First-principles data

1. SnGeSe4 (I-4), Al substituting for Sn, 20% Al: DFT-PBE calculated maximum gap around the Fermi energy 1.177 eV, calculated energy of the lowest unoccupied state relative to the highest occupied state 0.000 eV
2. PtWS3Te (P3m1, No. 156), point defect S_{Pt}[0], 24-atom supercell, referenced to the pure elements: rev-vdW-DF2 defect formation energy 0.71 eV
3. ordered In0.5Al0.5P (P3m1, No. 156), (11-20) facet, 14.0 Å thick: DFT (LDA) E_vac − E_CBM 4.29 eV
4. Ru3LaGeSi (P-6c2, No. 188), point defect As_{Ge}, 16.7% As doping: DFT-PBEsol density of electronic states g(E) within roughly 0.4 eV on either side of the Fermi level 0.801 states/eV per atom